ωB97M-V/SMD//B3LYP-D4 run on the aqueous cleavage of the Si-Si bond of SiF3-SiH2SiH3 (a cluster model of silicon) by OH⁻, 3 further explicit waters, etchant at 1 mol/L, associative path (remark: this method missed its lab check; no saddle was found, so a constrained structure stands in for it) finished: ΔG‡(TS1) vs. separated reactants (Si–O formation, 25 °C) = 42.5 kJ/mol
HSE06 ΔSCF run on all-amorphous HfO2-on-InGaZn4O7 stack, Hf atom (bonded to 6 O at 2.01 to 2.28 Å; 2.1 Å from the defect's centre; 3.8 Å into the amorphous HfO2 from the interface) at an O vacancy (charge 0; 3.1 Å into the amorphous HfO2 from the interface) in a stack (remark: atoms' shifts narrowly missed their lab check; one small model of the interface; includes a wider rearrangement of the stack; the frozen core made Hf's shifts 21% too large in test molecules) finished: Hf 4f core-electron binding energy shift (ΔCEBE), zeroed at the interior average of the amorphous HfO2 film without the defect = -0.24 eV
LDA run on wurtzite GaN co-doped with Ca (8.33% of cation sites) and Nb (4.17% of cation sites), stress-free, one quasi-random Ga42Ca4Nb2N48 cell, uniform polarization reversal through the layered hexagonal structure (remark: not checked against measurements) finished: ferroelectric switching energy barrier = 360.8 meV per formula unit, energy of the switched state relative to the initial state, with the dopant sites unchanged = 4.1 meV per formula unit, spontaneous polarization P_s (half the switched charge along c) = 128.9 μC/cm2
optB88-vdW//rev-vdW-DF2 run on the reaction CH2C* → CHC* + H* on Al/Cu-terminated θ-CuAl2(101) (remark: the same calculation in rev-vdW-DF2 missed its lab check; the surface itself rearranges) finished: transition-state energy relative to the adsorbed reactant = 1.19 eV
r2SCAN+rVV10 run on adsorbate-free Mo(110), band of the Mo-O stretch of O bonded to C and three Mo (the higher in wavenumber of 2 such; one mode per cell) at the reacting site before the step OMe* + H* → MeOH (earlier: MeOH dissociates at a bond to H), 1.1 nm² cell (remark: such values missed their lab check in r2SCAN+rVV10) finished: harmonic normal-mode frequency = 387 cm⁻¹, harmonic frequency ω of the deuterated analog (D for H) = 374 cm⁻¹
HISS run on wurtzite GaN [P63mc], P on N's site next to a vacancy of N, net spin 0 μB at charge +3 and 1 μB at charge +2 (remark: one charge is never the lowest (negative U)) finished: mass-weighted lattice relaxation ΔQ between the +3 and +2 charge states = 3.98 amu^½ Å, peak atomic displacement for the +3/+2 charge-state pair = 0.27 Å
r2SCAN run on hexagonal zinc monoxide [P6_3mc, hexagonal], Cu substituting for Zn at a c-type threading screw dislocation (TSD), Burgers vector [0001], line along [0001], lowest core structure found, one defect per 10.4 Å of line (remark: not checked against measurements) finished: charge transition level ε(+1/0) at the dislocation core, relative to the bulk VBM = 0.56 eV, bulk defect level (+1/0) above E_v = 0.09 eV
r2SCAN+rVV10//rev-vdW-DF2 run on RuCp2 adsorbed on Ru(10-15) precovered with 1.8 (Cp) per nm², 1.69 nm² cell (remark: the same calculation in rev-vdW-DF2 missed its lab check on clean surfaces; an adsorbate's ring lies on the surface, and has nearly left its metal) finished: energy of adsorption (negative = exothermic) = -2.94 eV
PBEsol ΔSCF on r2SCAN+rVV10 geometries run on amorphous HfO2 with 6.7 OH per nm², C atom (bonded to N and 2 C; one of 2 alike) of intact adsorbed benzotriazole, coverage 0.84 per nm² (remark: not checked against measurements; one small patch, and a learned potential made the glass) finished: core-level C 1s binding-energy shift (relative to C bonded to N and 2 C in gaseous benzotriazole, a mean over 2 such atoms) = -0.93 eV
HSE06 ΔSCF on r2SCAN+rVV10 geometries run on bare TiO2 anatase (101) surface, Cl atom (bonded to Si, and to Ti of the surface) of intact adsorbed Si2Cl6, coverage 0.86 per nm² (remark: not checked against measurements; at best metastable, as a reacted form is lower) finished: Cl 2p3/2 core-electron binding energy shift (ΔCEBE) relative to Cl bound to Si in an isolated Si2Cl6 molecule = -0.45 eV
r2SCAN+rVV10 run on a shorted capacitor of tetragonal (P4mm) PbTiO3 (001) between Au(001) electrodes, 17 cation planes thick, ending in PbO, fcc Au strained to fit the film, abrupt single-domain model, planes counted from the interface that the polarization points away from (remark: not checked against measurements; the electrode is strained by up to 5.7%) finished: DOS at the Fermi level in cation layer 7 = 3.6e-06 per eV per cation, DOS at the Fermi level in cation layer 8 = 4.3e-06 per eV per cation, DOS at the Fermi level in cation layer 9 = 8.4e-06 per eV per cation, DOS at the Fermi level in cation layer 10 = 2.2e-06 per eV per cation, DOS at the Fermi level in cation layer 11 = 6.7e-05 per eV per cation, DOS at the Fermi level in cation layer 12 = 6.9e-05 per eV per cation
G0W0@ωB97X-D3(BJ)//ωB97X-D3(BJ) run on gaseous BH2(NMe3), name: dihydrido(trimethylamine)boron (remark: not checked against measurements) finished: electron binding energy of occupied level 13, numbered downward from the highest with degenerate levels taken together = 21.2 eV, electron binding energy of occupied level 14, numbered downward from the highest with degenerate levels taken together = 23.9 eV, electron binding energy of occupied level 15, numbered downward from the highest with degenerate levels taken together = 30.2 eV
rev-vdW-DF2 run on gaseous Y(bipy)(C6H9O2)3 (C6H9O2 has SMILES CCC(=O)C=C(C)[O-]), from the crystal with space group P21/c, 4 formula units per primitive cell, hypothetical packing copied from the Er analogue finished: total dipole moment μ_tot = 6.19 D, average yttrium–oxygen bond length = 2.312 Å, average yttrium–nitrogen bond length = 2.581 Å
PW6B95-D3(BJ)//ωB97X-D3(BJ) run on formation of ScBr2 and CH3Br from ScBr3 and CH3 via gas-phase abstraction (remark: the same calculation in ωB97M-V missed its lab check on transition metals' reaction enthalpies) finished: enthalpy of reaction at 298 K = 127.0 kJ/mol
PBEsol ΔSCF on r2SCAN+rVV10 geometries run on (0001)-oriented hexagonal La2O3 with a hydroxylated surface carrying 10.0 OH sites per nm², surface O atom (bonded to 5 La; 3.3 Å below the adsorbate-free surface's top heavy atom) beside reacted F2 (split into 2 × F (on La)), coverage 0.83 per nm² (remark: its lab check passed, but had no case like this; one of several forms of this termination; the surface is metastable, as it has a lower form; other products may be lower; a little less sure, as it converged slowly) finished: O 1s binding energy (referenced to the vacuum level of the adsorbate-free surface, calibrated to one measured line) = 532.09 eV
HISS run on N dangling bond backed by two Si, with the N replaced by S, near the interface of Si3N4 on polar GaN, 2.7 Å into the amorphous Si3N4 from interface 1, the Ga face, (0001), of GaN against Si3N4 (remark: one site in one model; not checked against measurements) finished: passivation reaction energy (negative if exothermic) exchanging atoms with orthorhombic S8 and N2 molecules (Fermi level at mid-gap of GaN) = 0.36 eV
CCSD(T)//ωB97X-D3(BJ) run on gas-phase ion-pair formation e⁻ + GeCl2(PMe3) → GeCl2⁻ + PMe3⁺ + e⁻ (remark: not checked against measurements) finished: thermochemical threshold at 0 K = 7.51 eV
PBEsol run on α-cristobalite SiO2(101) with 4.9 single silanols per nm², band of the antisymmetric O-C stretch of CH bonded to two O (one mode per cell) at the reacting site after the step O-HfCl3* + HCOOH → O-HfCl2(O2CH)* + HCl (earlier: HfCl4 binds at O-H and loses Cl as HCl), 1.6 nm² cell (remark: not checked against measurements; another conformer than in r2SCAN+rVV10; the product may have lower forms; rough, from few k-points) finished: IR band intensity per simulation cell (sum over both field directions parallel to the surface) = 200 km/mol
r2SCAN run on a-In-Ga-O (cation ratio In:Ga = 1:2), O atom (neighbours Ga at 1.88 Å (which has 4 O), Ga at 1.93 Å (4 O), In at 2.12 Å (6 O); 2.1 Å from the defect) at an O vacancy (charge +2; the missing O was bonded to 3 In and 1 Ga; nearest metals Ga at 2.3 Å, In at 2.3 Å, In at 2.4 Å, In at 2.7 Å and Ga at 2.9 Å) (remark: not checked against measurements; a learned potential made the glass; without the cell's charged background, about 0.2 eV higher per unit of positive charge; with the core hole its sign may differ) finished: initial-state chemical shift of the O 1s binding energy from its mean in the defect-free film = 0.66 eV, O 1s BE shift (initial state only, same atom, defective minus pristine) = 0.77 eV
rev-vdW-DF2 run on SiH3 adsorbed on Si-terminated tetragonal MoSi2(112) precovered with 3.6 (Cp) per nm², 1.65 nm² cell (remark: this method missed its lab check on clean surfaces; the layer rearranges into a higher form than its reference, and a lower one may exist; the search may have missed a lower arrangement of the layer; the clean surface's cell may differ in width) finished: coverage-induced change in adsorption energy from the clean surface (positive if weaker) = 0.55 eV
ωB97X-D3(BJ) run on gas-phase abstraction SiH(N(CH3)2)3 + CH3 → Si(N(CH3)2)3 + CH4 finished: doublet TS entropy relative to isolated reactants (T = 298 K, p = 1 bar) = -119.5 J/(mol K), ΔZPE‡ (doublet, relative to separated reactants) = 1.0 kJ/mol
ωB97X-D3(BJ) run on the transition state of the gas-phase protolysis SiH2INH2 + NH3 → SiH2(NH2)2 + HI, singlet path, step 2 of 2 finished: interatomic distance R(Si-I) for the bond cleaved during the reaction = 3.98 Å, Si–I Mayer BO (bond cleaved in the reaction) = 0.03, interatomic distance R(H-N) for the bond cleaved during the reaction = 1.57 Å, H–N Mayer BO (bond cleaved in the reaction) = 0.19, d(Si–N) for the bond formed by the reaction = 1.77 Å, Mayer bond order of the Si–N bond formed in the reaction = 0.99
HSE06 run on Ru_W–H_ad complex in free-standing monolayer 2H-WS2 (remark: a hybrid suits the metal reservoir poorly; not checked against measurements) finished: formation energy when neutral (from hcp Ru, H2 gas and bcc W) = 2.96 eV
DD-r2SCAN run on beta-gallium sesquioxide, Zn_{Ga} defect, on the Ga site with 4 O neighbours at a mean 1.84 Å, net spin 1 μB at charge 0 and 0 μB at charge -1, in a metastable form at charge -1 (remark: the host also self-traps holes; such values missed their lab check) finished: vertical transition energy for radiative hole capture, initial charge state -1 = 0.59 eV, vertical photoionization energy for hole emission from charge state 0 = 3.26 eV